Simulation summary

Crystal & Symmetry & System & Theory & Remark & Result \\
\hline
strontium metatantalate (SrTa$_2$O$_6$) & P-31m, No. 162 & - & r2SCAN meta-GGA & - & ΔH$_f$ -3.26 eV/atom \\
AsClTe & P6$_3$mc, No. 186 & 2D slab, layer count 2 & r²SCAN+D3(BJ) & - & reciprocal of the direction-averaged inverse hole effective mass 0.841 m0 \\
La$_3$PtTe$_2$ (100) surface & I4/mmm, No. 139 & 4.5 Å thick film & rev-vdW-DF2 & doubtful & D(E) averaged from about 0.2 eV below to about 0.2 eV above E$_F$ 1.367 states/eV per atom \\
CmCl$_3$ (0001) surface & P6$_3$/m, No. 176 & 4.1 Å thick film & r²SCAN+SOC & - & magnetic moment per atom 1.71 Bohr magnetons per atom \\
AlBa$_3$Ga$_2$Ir$_3$Sr$_3$ & Cm, No. 8 & - & SG4 & - & average volume per atom 33.7 Å³ per atom \\
Au$_2$Cu$_8$Ge & C2/m, No. 12 & - & HSE06 hybrid DFT & - & calculated energy band gap 0.00 eV \\
C49 TiSi2 & Cmcm & (110) surface, 17.0 Å film & OFR2 & doubtful: it includes the strain energy of another functional's geometry & E$_{surf}$ 1.94 J/m2 \\
Zr3TiN & R-3m & Hf substituting for Ti, 1 in 7 & DFT (PBEsol) & - & D(E) averaged from about 0.4 eV below to about 0.4 eV above E$_F$ 0.903 states/eV per atom \\